| compound | symmetry | system | method | smallest same-k energy difference, up to 5 eV, between the lowest conduction band and the next near the conduction band minimum in HSE06 without spin-orbit interaction [eV] |
|---|---|---|---|---|
| PtGeS | P2$_{1}$3 | carriers: electrons | HSE | 0.08 |